cubic CsPbCl₃, biaxially strained by -3% in the (001) plane
functional: GW (G0W0@LDA)
computed smallest direct gap: 2.597 eV

Ti₂Au₂AlTl in P4̄m2
functional: HSEsol+SOC
volume per atom: 19 A^3/atom

Nb₂TiCrN₄ in Imma
functional: PBEsol
total magnetic moment per atom: 0.3 μB per atom

Ba₄SnGeBi₄ in Cm, biaxially strained by +2.4% in the (010) plane
functional: r2SCAN
volume per atom: 40 A^3/atom

BeZn4Te5 in I-4, on the lattice of BeCd4Te5
functional: DD-PBE0
computed band-gap energy: 1.6 eV

Y₂CoIr₂Pd in C2/m
functional: r2SCAN
remark: not the ground state
volume per atom: 18 A^3/atom

Ti₅Cr in Cmmm, shear strain of +1.5% between the [001] and [010] directions
functional: PBEsol
DOS within ~0.2 eV of E_F: 1.296 states/eV per atom
strain energy E_s: 0.463 meV atom⁻¹
shearing stress (τ): 0.649 GPa

Nb₈Fe in Fmmm, at 2 GPa
functional: r2SCAN+rVV10
volume per atom: 17 A^3/atom

InGa₃BAs₅ in R3m, at 4 GPa
functional: GFN1-xTB (tight binding)
volume per atom: 21 A^3/atom

CaLa₂O₄ in Fd3̄m
functional: PBEsol
directionally averaged hole effective mass (harmonic mean): 2.337 m0
Voigt–Reuss–Hill shear modulus: 35.90 GPa
Hill Young's modulus E_H: 95.85 GPa
elastic stiffness coefficient c11: 137.4 GPa
elastic stiffness coefficient c12: 76.69 GPa

CaPt2ZnGa in P4/nmm
functional: r2SCAN
volume per atom: 18 A^3/atom

In₅GaP₆ in P3m1, biaxially strained by +1% in the (0001) plane
functional: r2SCAN
a: 4.153 Å
c: 20.23 Å
theoretical density: 4.559 g/cm^3
mean nearest-neighbor separation: 2.517 Å
min. P–1NN distance: 2.376 Å
distance from P to its farthest first-shell neighbor: 2.572 Å